Crystal; Symmetry; System; Method; Remark; Result
Ag1 Ga1 Sr2; Amm2, orthorhombic; -; MACE-MPA-0 (machine-learned potential); doubtful: it relaxed to a cell whose proportions differ from the given one's by over 8%; ΔH_f -0.33 eV per atom
Pb2AlNbO6; Pmm2; -; SCAN+rVV10; -; ΔH_f -2.43 eV per atom
BaRh2GaAs; I4mm; -1% biaxial strain in the (100) plane; PBEsol; -; min. optical phonon freq. at Γ (imag. as negative) 98.02 1/cm
ordered Sn0.25Si0.25Ge0.5; Pm, monoclinic; ε = +2% along [010], all other strain components zero; PET-OMAD-S (machine-learned potential); -; min. optical phonon freq. at Γ (imag. as negative) 37.66 1/cm